BiMnVO5 (P-1), neutral O vacancy, O-rich
functional: DFT (r2SCAN)
defect formation energy: 3.78 eV

Au2 Ge2 Sr1 (I4/mmm, #139)
functional: phonons alone in r2SCAN, at 300 K
electronic mean free path ℓ at T = 300 K calculated with r²SCAN: 6.5 nm